Calculated properties

We ran hybrid DFT (HSE06) on ScVIr6 (space group P4/mmm, no. 123) and found that its DOS within ~0.2 eV of EF is 0.505 states/eV per atom.
When D019 WIr3 (space group P63/mmc) is calculated with hybrid DFT (HSE06), the DOS within ~0.2 eV of EF is 0.444 states/eV per atom.
When SrLaAgSe3 (space group C2/m) (-1.5% biaxial strain in the (010) plane) is calculated with DFT (r2SCAN), the V/N is 28 Å3/atom.
When VNiSi (space group Pnma, no. 62) (ε_biax = -3% in the (010) plane) is calculated with DFT (r2SCAN), the maximum distance from Si to its first-shell neighbors is 2.556 angstrom and the lattice strain perpendicular to the (010) planes is 3.732 %.